compound; space group; system; method; result
rhombohedral Ca2SSe; R-3m, #166; under biaxial strain of -0.75% in the (0001) plane; DFT (r2SCAN); computed smallest direct gap 3.329 eV
ScAsO4; Pbcn; -; DFT (r2SCAN); static dielectric constant 17.7
NiCuSb2; P-3m1; +2% biaxial strain in the (11-20) plane, other dimensions held; DFT-PBEsol; "density of states within about 0.2 eV of the Fermi level 0.394 states/eV per atom; mean Fermi velocity 7.154 10⁵ m/s; energy relative to the unstrained cell 10.31 meV/atom; mean in-plane stress, positive in tension 4.324 GPa"
cubic cesium potassium mercury telluride (CsKHgTe); F-43m, #216; -; DFT-PBEsol; "elastic constant C44 8.45 GPa; Poisson's ratio (Hill average) 0.307; longitudinal speed of sound in a polycrystal 2.131 km/s; transverse speed of sound in a polycrystal 1.124 km/s; elastic Debye temperature 110.5 K"